Relaxed structures from a DFT study of S on C's site near the interface of SiO2 on the polar faces of 4H-SiC

They can include metastable forms and reference structures, such as a clean host or a free molecule. Learned potentials proposed many of the starting structures, and made any amorphous part.

A periodic cell (C90H8O63SSi120), relaxed in r2SCAN:
282
Lattice="11.0972 0 0 -0.4268 11.089 0 -0.8096 0.6209 25.9901" pbc="T T T"
C 4.062 4.635 0.491
C 4.93 1.634 0.634
C 3.174 7.625 0.615
C 7.962 1.039 0.719
C 1.887 2.381 0.743
C 0.973 5.3 0.712
C 6.161 6.862 0.684
C 8.279 9.023 0.691
C 2.319 10.558 0.743
C 10.852 0.108 0.751
C 10.014 3.051 0.77
C 7.034 3.888 0.76
C 9.184 6.064 0.803
C 0.185 8.287 0.786
C 5.304 9.815 0.77
Si 3.626 2.898 1.22
Si 2.756 5.853 1.154
Si 6.597 2.173 1.33
Si 5.74 5.129 1.277
Si 7.855 7.319 1.34
Si 4.88 8.084 1.318
Si 1.898 8.817 1.327
Si 7.035 10.319 1.254
Si 4.034 11.041 1.347
Si 1.461 0.66 1.363
Si 0.607 3.578 1.366
Si 8.738 4.315 1.376
Si -0.224 6.584 1.419
Si 9.985 9.496 1.364
Si 9.634 1.363 1.478
C 3.623 2.899 3.146
C 2.754 5.843 3.109
C 1.472 0.668 3.243
C 6.598 2.15 3.217
C 0.622 3.609 3.244
C 8.738 4.356 3.247
C 5.732 5.111 3.178
C 7.879 7.318 3.22
C 4.883 8.071 3.202
C 1.909 8.804 3.215
C 10.004 9.519 3.244
C 7.038 10.311 3.175
C 4.038 11.035 3.225
C 9.605 1.387 3.312
C -0.218 6.572 3.272
Si 6.176 0.428 3.843
Si 3.189 1.179 3.838
Si 5.314 3.387 3.825
Si 2.344 4.126 3.803
Si 7.442 5.595 3.84
Si 4.453 6.34 3.807
Si 1.5 7.071 3.834
Si 6.597 8.571 3.822
Si 3.611 9.305 3.847
Si 0.214 1.896 3.902
Si 8.303 2.632 3.873
Si 10.449 4.844 3.874
Si 9.585 7.803 3.874
Si 0.623 10.025 3.863
Si 8.731 10.75 3.882
C 6.178 0.418 5.737
C 3.191 1.174 5.741
C 5.32 3.383 5.726
C 2.348 4.128 5.714
C 7.447 5.599 5.731
C 4.46 6.344 5.712
C 1.498 7.072 5.731
C 6.597 8.566 5.723
C 3.614 9.303 5.743
C 0.206 1.899 5.775
C 8.304 2.633 5.752
C 10.449 4.851 5.752
C 9.59 7.807 5.756
C 0.628 10.03 5.758
C 8.732 10.756 5.763
Si 5.737 5.114 6.348
Si 1.487 0.671 6.381
Si 9.585 1.397 6.373
Si 6.595 2.141 6.36
Si 3.618 2.898 6.364
Si 0.646 3.631 6.364
Si 8.734 4.364 6.356
Si 2.769 5.846 6.367
Si -0.212 6.578 6.36
Si 7.872 7.329 6.356
Si 4.892 8.067 6.356
Si 1.913 8.796 6.37
Si 10.016 9.531 6.385
Si 7.025 10.279 6.381
Si 4.045 11.025 6.369
C 9.586 1.397 8.245
C 6.593 2.135 8.242
C 0.653 3.634 8.24
C 8.739 4.365 8.228
C 5.736 5.118 8.232
C -0.207 6.583 8.237
C 7.872 7.338 8.235
C 1.486 0.676 8.268
C 3.618 2.896 8.262
C 2.768 5.847 8.267
C 4.897 8.066 8.254
C 1.914 8.795 8.261
C 10.02 9.536 8.268
C 7.029 10.285 8.272
C 4.044 11.02 8.271
Si 10.045 3.119 8.837
Si 7.007 3.868 8.829
Si 9.168 6.114 8.829
Si 7.883 0.923 8.911
Si 4.891 1.668 8.897
Si 1.915 2.407 8.905
Si 4.045 4.616 8.905
Si 1.061 5.35 8.9
Si 6.176 6.835 8.887
Si 3.2 7.569 8.904
Si 0.204 8.301 8.892
Si 8.308 9.053 8.909
Si 5.334 9.781 8.898
Si 2.326 10.521 8.879
Si -0.655 11.266 8.892
C 10.061 3.112 10.689
C 6.996 3.861 10.674
C 9.165 6.12 10.68
C 7.89 0.938 10.816
C 4.882 1.666 10.821
C 1.913 2.416 10.814
C 4.052 4.617 10.815
C 1.064 5.348 10.809
C 6.178 6.839 10.788
C 3.209 7.572 10.816
C 0.206 8.294 10.783
C 8.307 9.06 10.808
C 5.338 9.784 10.817
C 2.319 10.519 10.776
C -0.65 11.27 10.775
Si 8.739 4.351 11.136
Si 4.031 11.009 11.269
Si 1.473 0.687 11.395
Si 9.617 1.44 11.431
Si 6.612 2.179 11.445
Si 0.604 3.63 11.448
Si 5.79 5.096 11.394
Si 2.774 5.847 11.447
Si -0.253 6.559 11.393
Si 7.896 7.311 11.405
Si 1.905 8.787 11.41
Si 10.031 9.548 11.404
Si 3.604 2.913 11.477
Si 4.917 8.061 11.468
Si 7.048 10.314 11.491
C 8.75 4.309 12.86
C 1.478 0.688 13.261
C 9.65 1.459 13.329
C 6.612 2.258 13.308
C 5.831 5.091 13.276
C -0.283 6.52 13.289
C 7.914 7.281 13.301
C 1.875 8.765 13.297
C 10.069 9.551 13.274
C 3.581 2.971 13.447
C 0.578 3.638 13.403
C 2.794 5.874 13.357
C 4.949 8.041 13.434
C 7.099 10.309 13.376
S 4.122 10.993 13.481
Si 7.665 5.425 13.821
Si 5.371 3.421 13.944
Si 10.194 4.783 13.863
Si 4.58 6.274 13.938
Si 1.396 7.042 13.896
Si 9.617 7.809 13.855
Si 0.644 10.045 13.895
Si 3.022 1.322 14.027
Si 0.206 1.889 13.957
Si 8.369 2.799 13.985
Si 2.237 4.228 14.035
Si 6.709 8.574 13.997
Si 8.807 10.805 13.968
Si 3.504 8.979 14.116
Si 7.008 0.811 14.431
C 8.759 4.429 15.188
H 1.267 7.12 15.347
O 9.578 7.893 15.494
O 0.739 10.218 15.539
O 2.883 1.154 15.642
O 0.356 1.637 15.631
O 5.495 3.599 15.59
O 4.763 6.131 15.576
O 7.038 8.59 15.633
O 8.902 10.464 15.596
O 5.937 0.501 15.66
O 1.979 4.48 15.656
O 3.29 8.83 15.716
Si 1.471 0.571 16.249
Si 8.559 8.979 16.157
H 8.758 4.506 16.273
Si 5.16 4.869 16.535
H 10.216 1.704 16.991
Si 2.367 5.079 17.119
Si 6.113 0.764 17.24
O 2.396 6.697 17.174
Si 3.035 8.183 17.204
O 3.848 4.511 17.417
O 7.289 1.84 17.461
O 6.236 5.235 17.68
O 8.786 8.929 17.732
O 4.749 1.418 17.831
O 1.181 11.498 17.844
O 9.906 1.511 17.887
O 4.503 8.144 17.859
O 6.006 10.405 17.912
O 2.046 9.088 18.105
O 1.454 4.51 18.325
Si 8.543 2.157 18.422
O 8.707 3.771 18.583
Si 5.543 9.056 18.684
O 8.918 6.477 18.758
Si 8.377 7.991 18.976
Si 1.444 10.326 18.965
O 6.765 8.076 19.067
Si 4.477 2.2 19.227
Si 5.826 5.023 19.275
O 2.911 2.555 19.368
O 5.4 3.479 19.471
Si 8.652 5.076 19.54
Si 1.809 3.679 19.684
H 4.783 5.941 19.72
O 0.027 10.031 19.668
O 8.166 1.431 19.817
O 4.82 9.534 20.034
O 0.441 3.004 20.229
O 7.165 5.22 20.165
O 2.478 10.661 20.189
O 9.014 8.609 20.315
O 4.934 1.156 20.368
O 9.735 4.889 20.719
Si 4.025 10.748 20.719
Si 10.07 9.705 20.849
O 2.378 4.65 20.879
Si 8.652 1.164 21.322
Si -0.575 3.619 21.347
O 9.256 11.002 21.368
O 9.467 2.492 21.785
O 1.034 6.706 21.755
O -0.23 9.039 22.091
O 7.325 0.906 22.231
Si 1.623 5.255 22.186
O 4.488 10.639 22.269
O 0.381 4.232 22.529
Si 0.186 7.646 22.764
Si 5.6 11.506 23.088
O 9.953 6.81 23.201
O 2.525 5.52 23.503
O 5.212 1.569 23.839
O 8.831 4.461 24.087
O 1.14 7.915 24.051
O 4.096 3.701 24.208
O 9.78 2.036 24.32
O 5.08 5.988 24.297
O 3.937 8.18 24.257
O 6.68 8.245 24.262
O 2.387 10.115 24.322
O 8.701 10.381 24.322
O 6.147 10.647 24.33
O -0.003 11.227 24.322
O 2.611 1.585 24.355
Si 9.585 5.879 24.463
Si 3.676 5.179 24.596
Si 4.063 2.208 24.744
Si 5.323 7.512 24.806
Si 2.444 8.561 24.758
Si 7.316 9.666 24.831
Si 1.497 11.316 24.892
Si 9.633 11.624 24.879
Si 8.801 3.123 25.035
O 7.45 2.139 25.31
O -0.096 5.665 25.272
O 8.542 6.763 25.344
H 0.996 3.013 25.637
H 6.258 4.498 25.655
H -0.644 8.863 25.681
H 4.459 10.445 25.668

A periodic cell (C90H8O63SSi120, charge +1, net moment 1 μB), relaxed in r2SCAN:
282
Lattice="11.0972 0 0 -0.4268 11.089 0 -0.8096 0.6209 25.9901" pbc="T T T"
C 4.061 4.637 0.491
C 4.929 1.637 0.635
C 3.172 7.626 0.615
C 7.96 1.041 0.72
C 1.886 2.383 0.743
C 0.972 5.302 0.711
C 6.159 6.864 0.685
C 8.278 9.025 0.692
C 2.317 10.56 0.743
C 10.851 0.111 0.75
C 10.012 3.052 0.77
C 7.033 3.89 0.761
C 9.183 6.066 0.802
C 0.184 8.29 0.787
C 5.302 9.817 0.771
Si 3.625 2.901 1.217
Si 2.754 5.855 1.151
Si 6.595 2.176 1.328
Si 5.739 5.131 1.275
Si 7.854 7.321 1.337
Si 4.879 8.086 1.316
Si 1.897 8.819 1.325
Si 7.034 10.321 1.251
Si 4.032 11.044 1.345
Si 1.459 0.662 1.36
Si 0.605 3.58 1.364
Si 8.737 4.318 1.373
Si -0.225 6.586 1.417
Si 9.984 9.499 1.361
Si 9.633 1.365 1.476
C 3.621 2.901 3.148
C 2.752 5.845 3.11
C 1.47 0.67 3.244
C 6.596 2.153 3.22
C 0.62 3.611 3.246
C 8.737 4.358 3.248
C 5.731 5.113 3.179
C 7.878 7.32 3.222
C 4.881 8.073 3.203
C 1.907 8.807 3.217
C 10.003 9.522 3.245
C 7.036 10.313 3.176
C 4.036 11.038 3.227
C 9.604 1.389 3.314
C -0.219 6.574 3.273
Si 6.174 0.431 3.84
Si 3.187 1.181 3.836
Si 5.312 3.389 3.822
Si 2.342 4.129 3.8
Si 7.44 5.596 3.837
Si 4.451 6.342 3.803
Si 1.499 7.073 3.831
Si 6.595 8.573 3.818
Si 3.609 9.308 3.844
Si 0.212 1.898 3.899
Si 8.301 2.634 3.87
Si 10.447 4.846 3.872
Si 9.584 7.805 3.871
Si 0.621 10.028 3.86
Si 8.729 10.752 3.878
C 6.175 0.42 5.74
C 3.188 1.177 5.745
C 5.317 3.385 5.729
C 2.346 4.13 5.718
C 7.446 5.6 5.733
C 4.457 6.345 5.714
C 1.496 7.075 5.732
C 6.595 8.568 5.723
C 3.611 9.306 5.745
C 0.204 1.901 5.779
C 8.302 2.635 5.755
C 10.447 4.853 5.755
C 9.588 7.81 5.758
C 0.626 10.032 5.76
C 8.73 10.758 5.764
Si 5.734 5.115 6.343
Si 7.869 7.331 6.348
Si 4.89 8.068 6.349
Si 1.484 0.673 6.379
Si 9.583 1.399 6.369
Si 6.593 2.143 6.355
Si 3.615 2.9 6.361
Si 0.643 3.633 6.361
Si 8.732 4.366 6.354
Si 2.766 5.848 6.363
Si -0.213 6.581 6.355
Si 1.91 8.799 6.366
Si 10.015 9.534 6.381
Si 7.023 10.281 6.374
Si 4.041 11.029 6.365
C 9.583 1.398 8.248
C 6.591 2.137 8.244
C 0.65 3.635 8.246
C 8.737 4.366 8.236
C 5.733 5.119 8.235
C -0.208 6.587 8.238
C 7.868 7.34 8.232
C 1.481 0.679 8.275
C 3.616 2.897 8.268
C 2.765 5.849 8.27
C 4.893 8.066 8.253
C 1.911 8.798 8.265
C 10.018 9.54 8.272
C 7.026 10.286 8.273
C 4.04 11.025 8.278
Si 10.043 3.117 8.836
Si 7.003 3.869 8.825
Si 9.167 6.12 8.818
Si 7.881 0.925 8.902
Si 4.892 1.674 8.893
Si 1.913 2.41 8.904
Si 4.041 4.619 8.902
Si 1.058 5.353 8.897
Si 6.173 6.836 8.879
Si 3.195 7.571 8.9
Si 0.202 8.305 8.889
Si 8.307 9.052 8.896
Si 5.329 9.779 8.885
Si 2.321 10.524 8.876
Si -0.66 11.271 8.893
C 10.056 3.107 10.699
C 6.994 3.86 10.68
C 9.166 6.129 10.672
C 7.885 0.932 10.821
C 4.887 1.675 10.838
C 1.912 2.419 10.821
C 4.046 4.62 10.819
C 1.058 5.351 10.814
C 6.174 6.839 10.788
C 3.202 7.574 10.818
C 0.203 8.301 10.789
C 8.307 9.056 10.8
C 5.331 9.78 10.811
C 2.315 10.525 10.783
C -0.658 11.278 10.79
Si 8.741 4.364 11.107
Si 4.03 11.011 11.242
Si 1.469 0.694 11.399
Si 9.603 1.438 11.438
Si 6.619 2.179 11.44
Si 0.603 3.632 11.447
Si 5.783 5.098 11.389
Si 2.767 5.849 11.447
Si -0.255 6.566 11.39
Si 7.891 7.311 11.393
Si 1.902 8.791 11.412
Si 10.027 9.55 11.401
Si 3.599 2.919 11.48
Si 4.907 8.056 11.46
Si 7.043 10.296 11.453
C 8.754 4.35 12.833
C 1.463 0.696 13.271
C 5.829 5.083 13.275
C -0.288 6.533 13.295
C 7.91 7.279 13.295
C 1.869 8.775 13.305
C 10.055 9.56 13.278
C 7.083 10.265 13.341
C 9.603 1.463 13.388
C 6.643 2.248 13.356
C 0.568 3.638 13.41
C 2.785 5.875 13.361
C 4.937 8.03 13.431
C 3.583 2.975 13.458
S 4.097 10.993 13.476
Si 7.654 5.442 13.811
Si 8.382 2.885 13.907
Si 10.199 4.802 13.859
Si 4.569 6.264 13.941
Si 1.392 7.048 13.905
Si 9.607 7.819 13.861
Si 0.634 10.051 13.908
Si 3.001 1.341 14.043
Si 0.194 1.894 13.988
Si 5.365 3.428 13.971
Si 2.229 4.234 14.048
Si 6.691 8.534 13.991
Si 8.783 10.788 13.962
Si 3.496 8.954 14.135
Si 6.778 0.641 14.26
C 8.739 4.417 15.165
H 1.261 7.123 15.356
O 9.556 7.921 15.495
O 0.719 10.224 15.549
O 5.508 3.607 15.606
O 4.766 6.13 15.574
O 7.009 8.577 15.622
O 8.817 10.488 15.592
O 5.969 0.44 15.66
O 2.886 1.146 15.651
O 0.365 1.646 15.653
O 1.97 4.481 15.664
O 3.284 8.822 15.728
Si 8.519 8.987 16.164
Si 1.474 0.567 16.271
H 8.723 4.459 16.251
Si 5.162 4.88 16.552
H 10.313 1.76 17.071
Si 2.362 5.075 17.134
Si 6.17 0.735 17.24
O 2.39 6.693 17.177
Si 3.035 8.175 17.226
O 7.386 1.78 17.381
O 3.848 4.512 17.418
O 6.239 5.256 17.686
O 8.755 8.936 17.733
O 4.82 1.426 17.813
O 9.968 1.521 17.942
O 4.509 8.132 17.861
O 6.033 10.377 17.915
O 1.196 11.496 17.858
O 2.049 9.087 18.117
O 1.455 4.495 18.333
Si 8.573 2.149 18.419
O 8.698 3.769 18.542
O 8.931 6.471 18.731
Si 5.55 9.037 18.699
Si 8.379 7.977 18.978
Si 1.446 10.322 18.986
O 6.765 8.051 19.08
Si 4.515 2.195 19.215
O 2.951 2.56 19.343
Si 5.854 5.021 19.289
O 5.448 3.468 19.452
Si 8.678 5.068 19.516
Si 1.835 3.663 19.691
H 4.801 5.921 19.749
O 0.024 10.029 19.67
O 8.145 1.438 19.805
O 4.816 9.525 20.035
O 0.481 2.966 20.239
O 7.201 5.217 20.163
O 2.48 10.661 20.204
O 9.026 8.589 20.31
O 4.952 1.141 20.35
O 9.779 4.864 20.672
Si 4.03 10.744 20.726
O 2.394 4.645 20.879
Si 10.067 9.698 20.852
Si 8.644 1.163 21.313
Si -0.55 3.599 21.336
O 9.236 10.991 21.348
O 1.037 6.704 21.75
O 9.476 2.483 21.764
O -0.231 9.038 22.092
O 7.321 0.915 22.226
Si 1.63 5.254 22.183
O 4.493 10.641 22.272
O 0.389 4.226 22.521
Si 0.189 7.642 22.763
Si 5.603 11.512 23.093
O 9.955 6.804 23.196
O 2.526 5.522 23.502
O 5.211 1.573 23.839
O 1.141 7.913 24.049
O 8.828 4.462 24.087
O 4.097 3.704 24.209
O 9.773 2.037 24.314
O 5.081 5.99 24.298
O 3.937 8.182 24.257
O 6.68 8.248 24.262
O 2.385 10.116 24.321
O 8.704 10.38 24.321
O 6.152 10.653 24.332
O -0.004 11.232 24.32
O 2.611 1.587 24.355
Si 9.584 5.879 24.462
Si 3.677 5.182 24.595
Si 4.061 2.211 24.744
Si 5.324 7.514 24.805
Si 2.443 8.562 24.756
Si 7.318 9.667 24.83
Si 1.496 11.318 24.889
Si 9.632 11.626 24.876
Si 8.798 3.124 25.033
O 7.447 2.141 25.312
O -0.097 5.665 25.272
O 8.544 6.766 25.344
H 0.995 3.016 25.638
H 6.256 4.5 25.656
H -0.645 8.865 25.682
H 4.458 10.447 25.669

A periodic cell (C90H8O63SSi120, charge +2), relaxed in r2SCAN:
282
Lattice="11.0972 0 0 -0.4268 11.089 0 -0.8096 0.6209 25.9901" pbc="T T T"
C 4.06 4.641 0.494
C 4.926 1.642 0.639
C 3.171 7.63 0.616
C 7.958 1.044 0.722
C 1.884 2.387 0.746
C 0.97 5.306 0.713
C 6.158 6.869 0.688
C 8.277 9.029 0.694
C 2.316 10.564 0.744
C 10.849 0.115 0.751
C 10.011 3.055 0.772
C 7.031 3.894 0.764
C 9.182 6.07 0.803
C 0.182 8.293 0.79
C 5.301 9.821 0.773
Si 2.753 5.859 1.15
Si 3.622 2.906 1.216
Si 7.032 10.325 1.249
Si 6.593 2.179 1.328
Si 5.737 5.136 1.274
Si 7.853 7.324 1.336
Si 4.877 8.089 1.315
Si 1.895 8.822 1.323
Si 4.03 11.048 1.343
Si 1.457 0.666 1.359
Si 0.603 3.584 1.363
Si 8.736 4.321 1.372
Si -0.226 6.59 1.417
Si 9.983 9.503 1.36
Si 9.631 1.368 1.476
C 2.749 5.849 3.113
C 1.467 0.674 3.247
C 6.593 2.156 3.223
C 3.618 2.905 3.152
C 0.617 3.615 3.249
C 5.728 5.117 3.183
C 7.875 7.323 3.225
C 4.878 8.077 3.206
C 1.904 8.81 3.22
C 10 9.526 3.248
C 7.033 10.316 3.179
C 4.033 11.041 3.23
C 9.601 1.393 3.317
C 8.734 4.362 3.251
C -0.222 6.577 3.277
Si 6.17 0.434 3.838
Si 3.183 1.185 3.834
Si 5.309 3.393 3.82
Si 2.338 4.133 3.799
Si 7.437 5.599 3.835
Si 4.447 6.345 3.801
Si 1.496 7.077 3.829
Si 6.591 8.576 3.815
Si 3.606 9.312 3.842
Si 0.209 1.902 3.898
Si 8.298 2.638 3.868
Si 10.444 4.85 3.871
Si 9.581 7.809 3.869
Si 0.618 10.032 3.858
Si 8.726 10.756 3.876
C 6.17 0.424 5.744
C 3.183 1.18 5.75
C 5.312 3.388 5.732
C 2.34 4.133 5.722
C 7.442 5.602 5.737
C 4.453 6.348 5.717
C 1.492 7.079 5.736
C 6.59 8.571 5.725
C 3.607 9.31 5.75
C 0.199 1.905 5.782
C 8.298 2.639 5.758
C 10.442 4.857 5.76
C 9.584 7.814 5.762
C 0.621 10.036 5.763
C 8.726 10.762 5.767
Si 6.588 2.147 6.349
Si 5.73 5.118 6.34
Si 7.865 7.334 6.344
Si 4.885 8.07 6.343
Si 1.478 0.677 6.375
Si 9.579 1.403 6.364
Si 3.61 2.904 6.357
Si 0.638 3.637 6.36
Si 8.728 4.369 6.353
Si 2.761 5.851 6.36
Si -0.217 6.585 6.352
Si 1.905 8.802 6.362
Si 10.01 9.538 6.378
Si 7.018 10.284 6.368
Si 4.036 11.033 6.361
C 6.588 2.14 8.246
C 8.732 4.368 8.245
C 5.728 5.121 8.24
C -0.213 6.591 8.242
C 7.862 7.342 8.234
C 1.474 0.683 8.28
C 9.577 1.402 8.251
C 3.61 2.901 8.272
C 0.643 3.638 8.252
C 2.758 5.852 8.274
C 4.886 8.067 8.255
C 1.905 8.801 8.268
C 10.013 9.545 8.278
C 7.021 10.289 8.275
C 4.034 11.029 8.29
Si 10.038 3.118 8.837
Si 6.997 3.872 8.823
Si 9.162 6.125 8.815
Si 7.877 0.928 8.892
Si 4.889 1.683 8.884
Si 1.907 2.414 8.903
Si 4.034 4.624 8.9
Si 1.051 5.356 8.896
Si 6.167 6.838 8.875
Si 3.188 7.574 8.896
Si 0.196 8.307 8.886
Si 8.301 9.053 8.889
Si 5.326 9.778 8.873
Si 2.309 10.526 8.869
Si -0.667 11.276 8.892
C 10.049 3.107 10.71
C 6.987 3.86 10.687
C 9.159 6.134 10.673
C 7.88 0.933 10.821
C 4.887 1.685 10.849
C 1.906 2.424 10.828
C 4.038 4.624 10.824
C 1.048 5.354 10.82
C 6.166 6.84 10.791
C 3.192 7.577 10.822
C 0.196 8.306 10.792
C 8.3 9.057 10.802
C 5.328 9.778 10.811
C 2.303 10.529 10.787
C -0.667 11.286 10.801
Si 8.735 4.371 11.098
Si 4.024 11.016 11.182
Si 1.461 0.702 11.401
Si 9.588 1.44 11.442
Si 6.625 2.18 11.433
Si 5.773 5.099 11.386
Si 2.757 5.852 11.449
Si -0.264 6.571 11.389
Si 7.883 7.311 11.389
Si 1.894 8.792 11.412
Si 10.021 9.553 11.394
Si 7.04 10.296 11.43
Si 3.59 2.927 11.48
Si 0.597 3.637 11.45
Si 4.895 8.053 11.455
C 8.743 4.364 12.827
C 1.446 0.704 13.279
C 5.824 5.074 13.275
C -0.303 6.54 13.3
C 7.898 7.286 13.296
C 1.856 8.781 13.312
C 10.042 9.563 13.274
C 7.063 10.278 13.34
C 9.568 1.462 13.436
C 6.649 2.216 13.392
C 0.555 3.64 13.419
C 2.775 5.88 13.367
C 4.928 8.025 13.434
C 3.58 2.983 13.468
S 4.025 10.975 13.46
Si 7.641 5.453 13.813
Si 8.383 2.924 13.896
Si 10.191 4.813 13.863
Si 4.562 6.254 13.947
Si 1.376 7.047 13.916
Si 9.593 7.825 13.868
Si 0.621 10.058 13.92
Si 8.784 10.771 13.948
Si 0.177 1.902 14.017
Si 5.36 3.431 13.996
Si 6.675 8.523 14.002
Si 6.476 0.529 14.082
Si 2.962 1.377 14.063
Si 2.216 4.244 14.062
Si 3.474 8.903 14.158
C 8.725 4.428 15.165
H 1.248 7.125 15.367
O 9.54 7.957 15.497
O 6.126 0.453 15.633
O 5.519 3.615 15.62
O 4.77 6.132 15.575
O 6.99 8.581 15.626
O 0.698 10.232 15.559
O 8.751 10.52 15.577
O 2.886 1.138 15.662
O 0.376 1.661 15.672
O 1.961 4.485 15.673
O 3.268 8.813 15.743
Si 8.494 9.013 16.173
Si 1.47 0.566 16.294
H 8.706 4.461 16.251
Si 5.168 4.892 16.568
Si 2.36 5.072 17.149
Si 6.234 0.747 17.233
H 10.403 1.863 17.158
O 2.385 6.691 17.185
Si 3.029 8.17 17.254
O 7.464 1.772 17.362
O 3.849 4.516 17.417
O 6.248 5.275 17.689
O 8.751 8.967 17.734
O 4.88 1.464 17.759
O 4.513 8.134 17.858
O 6.036 10.377 17.896
O 1.207 11.495 17.873
O 10.024 1.548 17.987
O 2.046 9.087 18.133
O 1.458 4.482 18.341
Si 8.615 2.166 18.438
O 8.72 3.789 18.526
O 8.953 6.493 18.723
Si 5.556 9.039 18.697
Si 8.387 7.992 18.981
Si 1.449 10.323 19.011
O 6.773 8.051 19.064
Si 4.55 2.202 19.183
O 2.985 2.565 19.321
Si 5.883 5.029 19.301
O 5.481 3.473 19.44
Si 8.713 5.085 19.51
Si 1.861 3.654 19.701
O 0.024 10.036 19.681
O 8.155 1.452 19.809
H 4.826 5.921 19.767
O 4.823 9.522 20.031
O 7.236 5.227 20.16
O 2.49 10.668 20.214
O 4.987 1.125 20.291
O 0.515 2.949 20.254
O 9.019 8.61 20.313
O 9.825 4.87 20.648
Si 4.046 10.75 20.719
O 2.414 4.649 20.879
Si 10.066 9.709 20.867
Si 8.652 1.181 21.323
Si -0.523 3.602 21.336
O 9.242 11.008 21.358
O 1.045 6.711 21.746
O 9.484 2.504 21.759
O -0.233 9.039 22.099
O 7.327 0.939 22.231
Si 1.645 5.264 22.181
O 4.505 10.668 22.262
O 0.409 4.232 22.521
Si 0.192 7.641 22.764
Si 5.612 11.528 23.099
O 9.96 6.8 23.193
O 2.538 5.539 23.499
O 5.215 1.583 23.847
O 8.828 4.466 24.088
O 1.141 7.913 24.052
O 4.09 3.708 24.21
O 9.769 2.038 24.311
O 5.088 5.992 24.305
O 3.938 8.185 24.259
O 6.681 8.251 24.265
O 2.386 10.118 24.321
O 8.705 10.381 24.322
O 6.155 10.658 24.331
O -0.004 11.235 24.321
O 2.611 1.589 24.356
Si 9.585 5.881 24.462
Si 3.68 5.188 24.596
Si 4.059 2.217 24.746
Si 5.325 7.518 24.806
Si 2.444 8.564 24.755
Si 7.319 9.67 24.831
Si 1.496 11.32 24.888
Si 9.632 11.629 24.875
Si 8.797 3.127 25.032
O 7.446 2.143 25.315
O -0.097 5.666 25.276
O 8.547 6.772 25.346
H 0.993 3.02 25.64
H 6.254 4.503 25.659
H -0.647 8.868 25.684
H 4.455 10.451 25.67
